First-principles data

According to HSE06 hybrid DFT, Y incorporated on the Hf sublattice in ordered Hf₀.₅Zr₀.₅O₂ in Pc (polar orthorhombic phase, Hf and Zr in alternate (001) planes, charge 0, spin 1/2, about C1 symmetry, nucleus: Zr with 7 O at 2.03 to 2.29 Å, 2.29 Å from the atom with the most spin) (remark: a lower, rearranged state exists; the defect's images may have set the spin's place; the isotropic part is numerically unsure by about 3 MHz; the isotropic part lacks core polarization) has an isotropic ⁹¹Zr HFCC of 4.71 MHz.

At the r²SCAN with HSE06 band edges level, P at an interstitial site in ordered Ga₀.₈₇₅Al₀.₁₂₅As in F-43m (an ordered alloy, in the growth that favours it most, with chemical potentials relative to the elements of -0.24 eV for P) (remark: a lower state may be missing; not checked against measurements) shows a defect formation energy ΔHD,q (q = +1, EF = EV) of 2.93 eV, a defect formation energy ΔHD,q (q = 0, EF = EV) of 3.65 eV, a defect formation energy ΔHD,q (q = -1, EF = EV) of 4.50 eV and a formation energy with the Fermi level at midgap of 3.65 eV.

According to PBEsol on HSE06 geometries, a N–N defect pair (Nᵢ–Nᵢ) in AlN (charge +1, spin 1/2, about C1 symmetry, nucleus: N with 1 N at 1.40 Å and 3 Al at 1.88 to 1.93 Å, 1.4 Å from the atom with the most spin) has a ¹⁴N isotropic hyperfine coupling constant of -0.62 MHz, a nitrogen-14 anisotropic hyperfine parameter (A∥ − a)/2 of 3.62 MHz, a ¹⁴N nuclear quadrupole coupling constant of 4.79 MHz and a site spin magnetisation (Voronoi-cell integration) of 0.063 electrons.

According to HSE06-D3(BJ)//r²SCAN+rVV10, the reaction O-SiMe2(NMe2)* + H2O → O-SiMe2(OH)* + HNMe2 (co-reactant's ligand exchange; following O-H* + SiMe2(NMe2)2 → O-SiMe2(NMe2)* + HNMe2; the grafted Si is bonded to one O of the surface) on a-SiO₂ with 4.1 OH/nm² (1.45 nm² cell) (remark: r2SCAN+rVV10 missed its lab check on barriers; a higher saddle may lie on the way; one patch of a glass that a learned potential made; the saddle covers only a later part of the step) has a kinetic barrier, largest minimum-to-TS energy rise of 0.81 eV and an apparent activation energy (TS relative to the separated reactants) of 0.24 eV.